Computed values

MACE-MPA-0 (machine-learned potential) predicts that Sr5In (No. 155) has a volume of 45.3 Å³/atom.